Computed values

One CO2 molecule in a-SiO2 (normal density, bond-switching model) (guest stationary in the most stable position of one cell, its centre 3.04 Å from the nearest atom of the empty glass, nearest guest–host pair C–O at 3.04 Å) was studied in r²SCAN+rVV10 (remark: the glass is a bond-switching model), where its harmonic vibrational frequency of the guest's 7th highest mode with the glass atoms frozen equals 60 cm-1, its harmonic vibrational frequency of the guest's 8th highest mode with the glass atoms frozen equals 40 cm-1 and its harmonic vibrational frequency of the guest's 9th highest mode with the glass atoms frozen equals 30 cm-1.